DFT results

The Pd_W defect in tungsten semicarbide (P-31m) (chemical-potential range limited by precipitation of the pure elements or by vacancies forming spontaneously, without other compounds as competing phases) was studied in r2SCAN (remark: not checked against measurements), where its solution energy (W-rich, Pd from bulk Pd) equals 1.08 eV and its solution energy (C-rich, Pd from bulk Pd) equals 1.04 eV. The Li_Si defect in niobium disilicide (P6222) was studied in r2SCAN (remark: not checked against measurements), where its solution energy (against bulk Li and bulk Si) equals 1.17 eV. Within r2SCAN, the Ca_Cu defect in copper dialuminide (I4/mcm) (chemical-potential range limited by precipitation of the pure elements or by vacancies forming spontaneously, without other compounds as competing phases) (remark: not checked against measurements) is found to have a solution energy (Cu-rich, Ca from bulk Ca) of 3.28 eV and a solution energy (Al-rich, Ca from bulk Ca) of 2.79 eV. Within optB86b-vdW on r2SCAN geometries, the La_Ta defect in Ta5N6 (P63/mcm) (energetically preferred site among the inequivalent ones) (remark: not checked against measurements) is found to have a solution energy (against bulk La and bulk Ta) of 1.55 eV. Within PBEsol on r2SCAN geometries, the Ir_Ta defect in tantalum metal (Im-3m) (remark: not checked against measurements) is found to have a solution energy (against bulk Ir) of -1.77 eV. Within RPBE on r2SCAN geometries, the Sn_Al defect in platinum dialuminide (Fm-3m) (remark: not checked against measurements) is found to have a solution energy (against bulk Sn and bulk Al) of 0.79 eV. Within PBEsol on r2SCAN geometries, the Ga_Mo defect in molybdenum monophosphide (P-6m2) (chemical-potential range limited by precipitation of the pure elements or by vacancies forming spontaneously, without other compounds as competing phases) (remark: not checked against measurements) is found to have a solution energy (Mo-rich, Ga from bulk Ga) of 3.53 eV and a solution energy (P-rich, Ga from bulk Ga) of 2.00 eV. The bound P–vacancy pair, with the vacancy on the Al site, in titanium trialuminide (I4/mmm) (lowest-energy Al site, P coordinated by 4 Ti and 8 Al, vacancy formation energy included, P from PH3 releasing H2, Al referenced to the pure element) was studied in r2SCAN (remark: not checked against measurements), where its solution energy (without zero-point energy) equals -0.46 eV and its solution energy (with zero-point energy) equals -0.65 eV. One Kr atom in a-MgAl2O4 (most favorable site in one cell, center to nearest glass atom 2.56 Å before insertion, shortest contact after insertion 2.85 Å for Kr–O) was studied in PBE0-D3(BJ) on r2SCAN+rVV10 geometries (remark: not checked against measurements; a learned potential made the glass), where its solution energy (from the free gas, negative if bound) equals 0.92 eV. Mg on Al's site in RhAl (Pm-3m) was studied in RPBE on r2SCAN geometries (remark: not checked against measurements), where its solution energy (against bulk Mg and bulk Al) equals 0.52 eV. Within r2SCAN, the Br_i defect in iridium monosilicide (Pnma) (lowest-energy site, Br kicks out Si and occupies its site, Br coordinated by 6 Ir and 3 Si, host Si displaced off-lattice, Br referenced to HBr with H2 as by-product) (remark: not checked against measurements; the lowest interstitial has a host atom off its site, which may take a high barrier to reach; the small cell strains the interstitial, raising its energy) is found to have a solution energy (without zero-point energy) of 6.36 eV and a solution energy (with zero-point energy) of 6.36 eV. Within optB86b-vdW on r2SCAN geometries, the Au_Ru defect in ruthenium monosilicide (Pm-3m) (remark: not checked against measurements; may not be converged with the cell's size) is found to have a solution energy (against bulk Au and bulk Ru) of 3.47 eV.